Relaxed structures from a DFT study of Si substituting for Hf at the (-111) twin boundary in monoclinic HfO2

They can include metastable forms and reference structures, such as a clean host or a free molecule. Learned potentials proposed many of the starting structures, and made any amorphous part.

A periodic cell (119 Hf, 240 O and 1 Si atoms), relaxed in r2SCAN:
360
Lattice="10.2331 -6.5272 0 9.9524 6.5272 0 3.0351 1.2752 31.4417" pbc="T T T"
O 5.871 -1.766 0.127
O 12.598 -1.766 0.129
O 9.097 4.761 0.129
O 12.512 -4.731 0.933
O 9.007 1.797 0.933
O 15.736 1.797 0.934
O 9.628 -5.355 1.293
O 6.122 1.171 1.294
O 12.851 1.173 1.294
O 7.766 -2.266 1.516
O 14.493 -2.265 1.517
O 10.992 4.262 1.517
O 4.015 -0.11 1.719
O 10.743 -0.11 1.717
O 17.472 -0.11 1.717
Hf 7.694 -4.476 1.778
Hf 4.188 2.05 1.778
Hf 10.917 2.051 1.777
Hf 6.024 -0.917 1.987
Hf 12.752 -0.916 1.988
Hf 9.248 5.611 1.989
Hf 9.539 -1.601 2.393
Hf 16.268 -1.602 2.394
Hf 12.763 4.926 2.396
Hf 11.244 -4.514 2.502
O 4.733 -2.472 2.488
O 11.461 -2.472 2.489
Hf 7.738 2.013 2.502
Hf 14.467 2.013 2.503
O 7.958 4.055 2.49
O 1.226 -0.148 2.834
O 7.954 -0.149 2.833
O 14.684 -0.148 2.833
O 9.261 -3.621 3.083
O 5.756 2.906 3.083
O 12.485 2.906 3.085
O 13.209 -4.434 3.401
O 9.704 2.092 3.4
O 16.434 2.093 3.401
O 5.751 -0.458 4.044
O 12.48 -0.456 4.042
O 19.208 -0.456 4.044
O 2.975 -1.291 4.432
O 9.702 -1.29 4.429
O 16.432 -1.291 4.43
O 11.013 -4.717 4.671
O 7.508 1.81 4.671
O 14.237 1.81 4.671
Hf 7.69 -0.377 4.959
Hf 14.42 -0.376 4.96
Hf 10.914 6.151 4.962
O 7.532 -2.417 5.075
O 14.261 -2.416 5.075
O 10.756 4.11 5.074
Hf 9.483 -3.333 5.234
Hf 5.977 3.194 5.234
Hf 12.706 3.193 5.235
Hf 12.967 -3.974 5.403
Hf 9.463 2.552 5.401
Hf 16.192 2.552 5.403
O 4.682 1.667 5.575
O 11.41 1.667 5.575
O 18.141 1.667 5.577
Hf 4.494 -0.366 5.657
Hf 11.223 -0.366 5.655
Hf 17.952 -0.365 5.657
O 11.457 -2.556 5.965
O 7.952 3.971 5.965
O 14.681 3.97 5.968
O 2.504 0.528 6.164
O 9.231 0.528 6.164
O 15.963 0.528 6.163
O 6.42 -0.262 6.55
O 13.148 -0.26 6.547
O 19.877 -0.265 6.551
O 9.278 -2.865 7.218
O 16.007 -2.87 7.219
O 12.501 3.655 7.221
O 13.204 -3.691 7.588
O 9.7 2.835 7.587
O 16.433 2.836 7.59
O 4.251 -0.583 7.805
O 10.978 -0.583 7.802
O 17.711 -0.583 7.807
Hf 11.219 -2.775 8.118
Hf 7.718 3.751 8.113
Hf 14.443 3.751 8.116
O 11.028 -4.813 8.223
O 7.524 1.716 8.229
O 14.257 1.718 8.227
Hf 2.74 0.825 8.367
Hf 9.474 0.824 8.364
Hf 16.206 0.826 8.37
Hf 6.225 0.165 8.552
Hf 12.956 0.166 8.551
Hf 19.687 0.159 8.557
O 8.172 -0.726 8.684
O 14.906 -0.725 8.678
O 11.399 5.796 8.681
Hf 7.989 -2.762 8.804
Hf 14.711 -2.758 8.802
Hf 11.207 3.761 8.806
O 4.715 1.573 9.109
O 11.448 1.572 9.109
O 18.19 1.573 9.114
O 5.999 -1.85 9.324
O 12.733 -1.843 9.311
O 9.226 4.671 9.327
O 9.922 -2.668 9.691
O 6.423 3.868 9.689
O 13.147 3.864 9.694
O 2.536 1.244 10.366
O 9.283 1.245 10.365
O 16.022 1.242 10.364
O 6.458 0.459 10.743
O 13.201 0.464 10.734
O 19.94 0.446 10.75
O 7.75 -2.987 10.948
O 14.478 -2.982 10.944
O 10.977 3.539 10.955
O 11.014 -0.684 11.331
Hf 11.208 1.339 11.266
Hf 4.464 1.355 11.252
Hf 17.963 1.363 11.269
O 4.285 -0.68 11.351
O 17.764 -0.674 11.37
Hf 6.229 -1.57 11.506
Hf 12.967 -1.555 11.514
Hf 9.47 4.954 11.527
Hf 9.725 -2.229 11.7
Hf 16.461 -2.21 11.68
Hf 12.944 4.311 11.69
O 11.685 -3.117 11.795
O 8.171 3.39 11.823
O 14.886 3.398 11.814
Hf 8.004 1.356 11.949
Hf 11.499 -5.155 11.976
Hf 14.743 1.358 11.953
O 8.17 -0.829 12.231
O 14.96 -0.82 12.224
O 11.42 5.698 12.268
O 9.532 -4.249 12.492
O 5.985 2.272 12.482
O 12.728 2.263 12.497
O 3.202 1.44 12.862
O 9.951 1.425 12.88
O 16.684 1.504 12.85
O 5.986 -1.167 13.522
O 12.77 -0.96 13.461
O 9.238 5.337 13.533
O 9.886 -1.883 13.833
O 16.684 -1.94 13.832
O 13.172 4.579 13.846
O 11.237 -5.462 14.135
O 7.733 1.125 14.062
O 14.514 1.136 14.081
Hf 7.955 -1.029 14.396
Hf 14.693 -1.023 14.402
Hf 11.192 5.468 14.44
O 14.485 -3.068 14.477
Hf 6.152 2.567 14.525
Hf 12.905 2.557 14.538
O 10.973 3.429 14.459
O 7.835 -3.074 14.563
Hf 9.797 -3.926 14.654
O 11.731 -3.123 14.788
Hf 13.146 -4.6 14.884
Hf 9.67 1.884 14.933
Hf 16.479 1.869 14.901
Hf 4.772 -1.085 15.146
Hf 11.51 -1.09 15.093
Hf 18.24 -1.075 15.128
O 18.407 1.011 15.054
O 4.939 1.089 15.214
O 11.692 1.106 15.269
O 7.914 3.197 15.436
O 14.685 3.219 15.431
O 9.524 -0.199 15.642
O 16.302 -0.219 15.637
O 12.782 6.297 15.663
O 13.438 -0.854 15.979
O 6.663 -0.813 15.978
O 9.902 5.686 16.03
O 10.063 -3.687 16.779
O 9.812 2.664 16.826
O 16.635 2.679 16.797
O 12.871 -3.903 16.866
O 15.975 -2.831 17.013
O 12.587 3.715 17.017
O 11.327 -1.29 17.2
O 18.131 -1.491 17.333
O 14.707 5.016 17.369
O 14.763 0.801 17.478
O 8.008 0.856 17.489
Hf 7.828 2.909 17.63
Hf 14.649 2.87 17.599
O 21.489 0.711 17.674
Si 11.397 -4.169 17.832
Hf 16.167 -0.714 17.759
Hf 9.577 -0.453 17.847
Hf 12.745 5.771 17.785
Hf 12.889 -0.097 17.944
Hf 6.207 -0.092 17.963
Hf 19.606 -0.145 18.033
O 4.189 0.774 18.097
Hf 14.483 -3.709 18.194
O 17.675 0.753 18.223
Hf 17.924 2.769 18.3
Hf 11.143 2.899 18.284
O 10.908 0.864 18.441
O 7.759 -1.569 18.45
O 14.28 -1.522 18.548
O 10.843 4.98 18.607
O 6.259 1.96 18.783
O 13.068 1.969 18.784
O 19.868 1.937 18.913
O 12.37 -3.679 19.141
O 15.919 2.925 19.185
O 9.058 3.024 19.225
O 16.521 -1.269 19.735
O 9.839 -1.261 19.761
O 13.054 5.282 19.764
O 5.917 -0.448 20.07
O 12.622 -0.41 20.128
O 19.336 -0.426 20.15
O 14.699 -3.518 20.31
O 11.316 3.041 20.449
O 18.066 3.017 20.435
Hf 7.892 -1.325 20.667
Hf 14.576 -1.303 20.683
O 8.058 0.739 20.703
Hf 11.085 5.204 20.732
O 14.801 0.736 20.759
O 21.511 0.714 20.844
Hf 6.08 1.617 20.895
Hf 12.825 1.613 20.923
Hf 19.559 1.606 21.006
Hf 12.8 -4.237 21.141
Hf 9.329 2.293 21.129
Hf 16.075 2.29 21.146
O 7.343 3.153 21.329
O 14.127 3.164 21.293
O 10.867 -3.362 21.41
Hf 11.099 -1.319 21.361
Hf 17.803 -1.339 21.358
Hf 14.339 5.194 21.36
O 4.138 0.864 21.647
O 10.854 0.859 21.673
O 17.584 0.851 21.691
O 13.076 -2.219 21.892
O 9.553 4.308 21.916
O 16.314 4.318 21.895
O 9.144 -1.363 22.26
O 15.869 -1.409 22.254
O 12.403 5.114 22.274
O 6.318 1.13 22.902
O 13.044 1.161 22.921
O 19.766 1.119 22.973
O 12.623 -4.54 23.301
O 9.107 1.999 23.295
O 15.841 2.001 23.311
O 11.335 -1.106 23.518
O 18.047 -1.112 23.517
O 14.568 5.419 23.513
Hf 4.38 1.078 23.811
Hf 11.098 1.087 23.819
Hf 17.825 1.078 23.847
O 14.796 -3.408 23.906
O 11.285 3.124 23.923
O 18.026 3.122 23.902
Hf 12.842 -2.516 24.087
Hf 9.334 4.014 24.095
Hf 16.073 4.016 24.091
Hf 9.368 -1.858 24.252
Hf 16.089 -1.862 24.257
Hf 12.592 4.666 24.267
O 7.415 -0.969 24.435
O 14.136 -0.966 24.418
O 10.636 5.56 24.436
Hf 7.6 1.074 24.506
Hf 14.327 1.077 24.519
Hf 21.071 1.073 24.54
O 10.879 -3.265 24.824
O 7.369 3.262 24.823
O 14.1 3.267 24.827
O 9.59 0.164 25.028
O 16.312 0.157 25.039
O 12.82 6.685 25.035
O 5.662 1.014 25.399
O 12.39 1.013 25.406
O 19.117 1.02 25.429
O 13.053 -2.98 26.075
O 9.545 3.547 26.083
O 16.28 3.54 26.077
O 9.136 -2.159 26.431
O 15.86 -2.159 26.433
O 12.359 4.368 26.443
O 7.844 1.3 26.663
O 14.573 1.302 26.668
O 21.309 1.3 26.677
Hf 11.116 -3.039 26.991
O 11.329 -1.004 27.006
O 18.055 -1.005 27.013
Hf 7.611 3.484 26.992
Hf 14.342 3.484 26.994
O 14.556 5.522 27.005
Hf 9.369 -0.136 27.204
Hf 16.098 -0.138 27.213
Hf 12.599 6.388 27.214
Hf 5.881 0.546 27.398
Hf 12.606 0.546 27.402
Hf 19.335 0.543 27.414
Hf 14.348 -3.055 27.648
O 3.914 1.425 27.577
O 10.639 1.425 27.578
O 17.364 1.424 27.59
Hf 17.575 3.471 27.649
Hf 10.843 3.472 27.652
O 7.398 -0.868 27.917
O 14.125 -0.867 27.92
O 10.621 5.659 27.925
O 6.09 2.578 28.22
O 12.818 2.577 28.223
O 19.547 2.579 28.222
O 12.392 -3.102 28.597
O 8.886 3.423 28.6
O 15.617 3.426 28.598
O 9.62 -0.792 29.143
O 16.348 -0.796 29.149
O 12.847 5.732 29.148
O 5.673 0.237 29.536
O 12.4 0.236 29.539
O 19.129 0.237 29.547
O 14.594 -2.84 29.777
O 11.09 3.687 29.78
O 17.819 3.688 29.779
Hf 7.589 -0.651 30.081
Hf 14.316 -0.652 30.084
Hf 10.814 5.874 30.088
O 7.79 1.416 30.174
O 14.52 1.416 30.172
O 21.248 1.416 30.173
Hf 5.804 2.279 30.368
Hf 12.533 2.278 30.37
Hf 19.26 2.28 30.373
Hf 12.735 -3.657 30.579
Hf 9.231 2.87 30.58
Hf 15.959 2.87 30.579
Hf 10.852 -0.695 30.743
Hf 17.58 -0.696 30.747
Hf 14.08 5.832 30.745
O 3.976 1.378 30.899
O 10.703 1.378 30.9
O 17.43 1.379 30.901
O 10.78 -2.85 31.025
O 7.276 3.677 31.026
O 14.005 3.676 31.026
O 12.881 -1.505 31.334
O 9.377 5.021 31.338
O 16.105 5.023 31.332

A periodic cell (120 Hf and 240 O atoms), relaxed in r2SCAN:
360
Lattice="10.2331 -6.5272 0 9.9524 6.5272 0 3.0351 1.2752 31.4417" pbc="T T T"
O 5.876 -1.766 0.127
O 12.604 -1.766 0.126
O 9.1 4.761 0.127
O 12.514 -4.738 0.934
O 9.009 1.79 0.933
O 15.738 1.79 0.934
O 9.629 -5.363 1.293
O 6.124 1.164 1.293
O 12.853 1.164 1.293
O 7.766 -2.275 1.519
O 14.494 -2.275 1.519
O 10.99 4.253 1.519
O 4.015 -0.119 1.722
O 10.744 -0.119 1.721
O 17.473 -0.119 1.722
Hf 7.694 -4.484 1.776
Hf 4.189 2.042 1.776
Hf 10.918 2.043 1.775
Hf 6.022 -0.926 1.987
Hf 12.751 -0.926 1.986
Hf 9.247 5.602 1.987
Hf 9.539 -1.614 2.391
Hf 16.268 -1.614 2.39
Hf 12.763 4.914 2.392
Hf 11.244 -4.527 2.502
O 4.732 -2.484 2.486
O 11.46 -2.484 2.485
Hf 7.74 2 2.501
Hf 14.468 2.001 2.501
O 7.957 4.043 2.486
O 1.224 -0.16 2.836
O 7.952 -0.161 2.835
O 14.681 -0.16 2.834
O 9.26 -3.633 3.086
O 5.755 2.894 3.085
O 12.483 2.894 3.085
O 13.206 -4.446 3.402
O 9.702 2.08 3.401
O 16.431 2.082 3.401
O 5.747 -0.477 4.047
O 12.476 -0.476 4.045
O 19.205 -0.475 4.047
O 2.969 -1.308 4.432
O 9.697 -1.308 4.43
O 16.426 -1.309 4.43
O 11.008 -4.736 4.673
O 7.504 1.791 4.671
O 14.232 1.791 4.671
Hf 7.682 -0.396 4.96
Hf 14.413 -0.396 4.958
Hf 10.908 6.132 4.961
O 7.527 -2.435 5.081
O 14.254 -2.436 5.08
O 10.75 4.091 5.079
Hf 9.476 -3.353 5.233
Hf 5.97 3.174 5.231
Hf 12.699 3.174 5.232
Hf 12.961 -3.995 5.403
Hf 9.457 2.532 5.4
Hf 16.186 2.532 5.401
O 4.675 1.646 5.574
O 11.403 1.645 5.575
O 18.133 1.646 5.576
Hf 4.488 -0.386 5.659
Hf 11.218 -0.388 5.656
Hf 17.947 -0.387 5.656
O 11.447 -2.579 5.969
O 7.943 3.948 5.967
O 14.672 3.948 5.968
O 2.496 0.507 6.169
O 9.225 0.506 6.167
O 15.954 0.506 6.164
O 13.14 -0.286 6.55
O 6.411 -0.283 6.553
O 19.869 -0.286 6.553
O 9.269 -2.897 7.224
O 15.996 -2.898 7.221
O 12.491 3.632 7.221
O 13.192 -3.717 7.593
O 9.688 2.808 7.589
O 16.418 2.809 7.591
O 4.24 -0.611 7.808
O 10.969 -0.613 7.806
O 17.698 -0.612 7.806
Hf 11.205 -2.805 8.119
Hf 7.703 3.722 8.114
Hf 14.431 3.722 8.114
O 11.016 -4.841 8.23
O 7.513 1.687 8.233
O 14.24 1.687 8.225
Hf 2.728 0.797 8.372
Hf 9.46 0.794 8.361
Hf 16.19 0.796 8.363
Hf 6.214 0.134 8.556
Hf 12.943 0.134 8.552
Hf 19.671 0.133 8.558
O 8.162 -0.758 8.684
O 14.89 -0.757 8.683
O 11.386 5.768 8.69
Hf 7.974 -2.793 8.806
Hf 14.7 -2.791 8.803
Hf 11.195 3.733 8.803
O 4.703 1.542 9.113
O 11.434 1.541 9.11
O 18.167 1.542 9.114
O 5.986 -1.88 9.326
O 12.714 -1.879 9.327
O 9.21 4.645 9.325
O 9.912 -2.701 9.702
O 6.407 3.83 9.693
O 13.136 3.823 9.694
O 2.524 1.22 10.373
O 9.266 1.211 10.366
O 15.991 1.218 10.357
O 6.45 0.422 10.749
O 13.177 0.421 10.744
O 19.91 0.419 10.751
O 7.728 -3.019 10.949
O 14.462 -3.017 10.948
O 10.957 3.511 10.95
O 4.269 -0.714 11.335
O 17.733 -0.714 11.348
Hf 4.449 1.318 11.258
Hf 11.186 1.308 11.261
Hf 17.928 1.325 11.269
O 10.999 -0.721 11.354
Hf 6.217 -1.603 11.513
Hf 12.945 -1.602 11.517
Hf 9.445 4.923 11.518
Hf 9.701 -2.267 11.704
Hf 16.436 -2.242 11.683
Hf 12.926 4.286 11.684
O 11.661 -3.159 11.845
O 8.15 3.361 11.831
O 14.874 3.368 11.838
Hf 14.718 1.325 11.944
Hf 11.472 -5.192 11.98
Hf 7.993 1.322 11.954
O 8.174 -0.864 12.243
O 14.902 -0.863 12.247
O 11.398 5.673 12.252
O 9.481 -4.285 12.494
O 5.98 2.237 12.482
O 12.705 2.236 12.483
O 16.637 1.404 12.847
O 3.197 1.406 12.871
O 9.934 1.405 12.878
O 5.971 -1.139 13.509
O 12.707 -1.125 13.514
O 9.211 5.348 13.517
O 16.66 -1.962 13.829
O 13.145 4.562 13.828
O 9.914 -1.964 13.852
O 11.223 -5.432 14.109
O 7.734 1.091 14.079
O 14.449 1.089 14.08
O 7.699 -3.108 14.403
O 14.466 -3.107 14.427
Hf 7.937 -1.071 14.407
Hf 14.666 -1.07 14.418
O 10.948 3.416 14.44
Hf 11.167 5.465 14.418
Hf 6.151 2.541 14.517
Hf 12.867 2.542 14.518
Hf 9.638 -3.956 14.65
Hf 13.174 -4.668 14.909
Hf 16.382 1.847 14.893
Hf 9.658 1.866 14.932
Hf 4.764 -1.113 15.135
Hf 11.484 -1.115 15.129
Hf 18.216 -1.1 15.129
O 18.344 1.003 15.085
O 4.953 1.052 15.19
O 11.662 1.058 15.223
O 11.53 -3.281 15.336
O 7.919 3.196 15.409
O 14.635 3.207 15.395
O 16.262 -0.247 15.632
O 12.795 6.295 15.622
O 9.548 -0.25 15.655
O 6.675 -0.853 15.977
O 13.38 -0.873 16.001
O 9.893 5.693 15.985
O 9.376 -3.279 16.722
O 13.34 -3.854 16.794
O 9.823 2.699 16.802
O 16.535 2.667 16.767
O 16.076 -2.801 17.039
O 12.573 3.739 17.024
O 11.35 -1.482 17.329
O 18.177 -1.457 17.327
O 14.684 5.051 17.331
O 14.739 0.814 17.474
O 21.489 0.815 17.458
O 8.016 0.862 17.454
Hf 11.406 -3.658 17.573
Hf 7.865 2.934 17.62
Hf 14.606 2.899 17.605
Hf 16.213 -0.673 17.776
Hf 9.526 -0.508 17.823
Hf 12.732 5.862 17.78
Hf 6.201 -0.082 17.977
Hf 12.923 -0.081 17.986
Hf 19.655 -0.065 17.994
O 4.225 0.779 18.185
O 17.667 0.784 18.188
Hf 17.885 2.822 18.224
Hf 14.647 -3.677 18.285
O 10.933 0.832 18.259
Hf 11.146 2.908 18.279
O 7.712 -1.51 18.498
O 14.352 -1.489 18.575
O 10.862 5.053 18.581
O 6.327 1.967 18.813
O 13.05 1.972 18.798
O 19.805 1.986 18.84
O 12.613 -3.54 19.207
O 9.1 3.027 19.216
O 15.85 2.994 19.188
O 9.851 -1.234 19.75
O 16.566 -1.239 19.751
O 13.066 5.294 19.753
O 5.934 -0.412 20.099
O 12.635 -0.382 20.127
O 19.364 -0.376 20.132
O 14.84 -3.466 20.438
O 11.332 3.07 20.437
O 18.058 3.06 20.41
Hf 7.897 -1.302 20.681
Hf 14.611 -1.277 20.708
O 8.099 0.764 20.732
Hf 11.107 5.257 20.717
O 14.816 0.77 20.753
O 21.547 0.77 20.772
Hf 6.13 1.64 20.943
Hf 12.847 1.648 20.945
Hf 19.575 1.656 20.951
Hf 12.863 -4.198 21.141
Hf 9.357 2.33 21.142
Hf 16.089 2.329 21.13
O 14.129 3.194 21.333
O 10.905 -3.329 21.359
Hf 11.12 -1.295 21.364
Hf 17.844 -1.294 21.36
O 7.394 3.19 21.352
Hf 14.348 5.228 21.355
O 4.161 0.88 21.665
O 10.878 0.891 21.676
O 17.607 0.892 21.675
O 13.098 -2.175 21.912
O 16.326 4.345 21.905
O 9.589 4.353 21.914
O 9.172 -1.353 22.262
O 15.907 -1.347 22.271
O 12.409 5.172 22.272
O 6.342 1.154 22.93
O 13.065 1.165 22.93
O 19.792 1.159 22.94
O 12.643 -4.508 23.31
O 9.133 2.023 23.308
O 15.861 2.022 23.306
O 11.351 -1.081 23.522
O 18.08 -1.082 23.523
O 14.581 5.442 23.519
Hf 4.393 1.102 23.823
Hf 11.118 1.108 23.827
Hf 17.846 1.106 23.828
O 14.819 -3.381 23.907
O 11.311 3.149 23.91
O 18.042 3.148 23.906
Hf 12.862 -2.489 24.094
Hf 9.356 4.041 24.095
Hf 16.087 4.038 24.09
Hf 9.384 -1.835 24.256
Hf 16.113 -1.836 24.259
Hf 12.611 4.691 24.26
O 7.431 -0.945 24.441
O 14.157 -0.944 24.439
O 10.655 5.584 24.441
Hf 7.625 1.098 24.522
Hf 14.353 1.099 24.521
Hf 21.082 1.099 24.523
O 10.894 -3.241 24.825
O 7.388 3.286 24.827
O 14.117 3.286 24.826
O 9.608 0.184 25.037
O 16.336 0.183 25.039
O 12.836 6.708 25.038
O 5.678 1.04 25.411
O 12.406 1.042 25.412
O 19.134 1.043 25.416
O 13.068 -2.968 26.081
O 9.562 3.559 26.082
O 16.292 3.557 26.079
O 9.149 -2.144 26.437
O 15.876 -2.144 26.439
O 12.373 4.383 26.44
O 7.861 1.317 26.673
O 14.59 1.317 26.672
O 21.32 1.317 26.673
Hf 11.129 -3.027 26.991
O 11.343 -0.989 27.004
O 18.071 -0.989 27.005
Hf 7.624 3.5 26.993
Hf 14.353 3.5 26.992
O 14.568 5.538 27.005
Hf 9.383 -0.124 27.21
Hf 16.111 -0.123 27.21
Hf 12.608 6.404 27.21
Hf 5.892 0.559 27.401
Hf 12.62 0.559 27.401
Hf 19.349 0.559 27.402
Hf 14.361 -3.042 27.649
O 3.923 1.437 27.587
O 10.651 1.437 27.587
O 17.379 1.437 27.589
Hf 10.857 3.485 27.65
Hf 17.586 3.485 27.648
O 7.408 -0.856 27.92
O 14.137 -0.855 27.92
O 10.632 5.672 27.921
O 6.102 2.589 28.223
O 12.83 2.589 28.223
O 19.559 2.59 28.222
O 12.401 -3.088 28.601
O 8.896 3.439 28.602
O 15.625 3.439 28.6
O 9.631 -0.792 29.145
O 16.359 -0.793 29.146
O 12.855 5.735 29.145
O 5.68 0.241 29.539
O 12.408 0.241 29.54
O 19.137 0.241 29.541
O 14.602 -2.834 29.781
O 11.097 3.693 29.782
O 17.826 3.693 29.781
Hf 7.594 -0.649 30.081
Hf 14.322 -0.649 30.082
Hf 10.818 5.878 30.082
O 7.799 1.419 30.169
O 14.528 1.419 30.169
O 21.256 1.419 30.169
Hf 5.809 2.281 30.366
Hf 12.538 2.281 30.365
Hf 19.266 2.281 30.365
Hf 12.741 -3.655 30.576
Hf 9.236 2.872 30.577
Hf 15.965 2.872 30.576
Hf 10.859 -0.693 30.743
Hf 17.587 -0.693 30.743
Hf 14.084 5.834 30.743
O 3.979 1.38 30.895
O 10.707 1.38 30.895
O 17.436 1.38 30.895
O 10.785 -2.851 31.028
O 7.281 3.676 31.028
O 14.009 3.676 31.028
O 12.884 -1.499 31.338
O 9.38 5.029 31.34
O 16.109 5.027 31.337
